BaMgBi2 (space group I4/mmm) | DFT-LDA | density: 7.52 g/cc | DOS at the Fermi level: 0.21 per eV per atom
TiZr3NaN5 (space group No. 12) | DFT (r2SCAN) | density: 5.97 g/cc | cohesion energy: 6.39 eV atom⁻¹ | DOS at the Fermi level: 0.218 per eV per atom